Calculated properties

We ran HSE06 on CaGe(BO3)2 (space group R-3) (temperature: 300) and found that its largest principal value of the lattice thermal conductivity tensor at room temperature (HSE06, phonon BTE) is 15.07 W/m·K, its directionally averaged lattice thermal conductivity κ_L of the isotopically pure crystal at room temperature from the HSE06 phonon BTE is 13.12 W/m·K, its HSE06-BTE ratio of four-phonon to total scattering for heat-conducting modes at room temperature is 3.4 %, its thermal-conductivity-weighted median phonon mean free path at room temperature from HSE06 BTE calculations is 47.4 nm, its HSE06 lattice thermal conductivity in the a direction at room temperature from the phonon BTE is 15.07 W/m·K and its HSE06-BTE κ_l ∥ b at room temperature is 15.07 W/m·K.
We ran HSE06 on MoSiN4 (space group R3m) (temperature: 300, grain: 20) and found that its largest principal value of the lattice thermal conductivity tensor at room temperature (HSE06, phonon BTE) is 147.86 W/m·K, its directionally averaged lattice thermal conductivity κ_L of the isotopically pure crystal at room temperature from the HSE06 phonon BTE is 166.15 W/m·K, its HSE06-BTE ratio of four-phonon to total scattering for heat-conducting modes at room temperature is 1.0 %, its thermal-conductivity-weighted median phonon mean free path at room temperature from HSE06 BTE calculations is 173.3 nm, its HSE06 lattice thermal conductivity in the a direction at room temperature from the phonon BTE is 147.86 W/m·K and its HSE06-BTE κ_l ∥ b at room temperature is 147.86 W/m·K.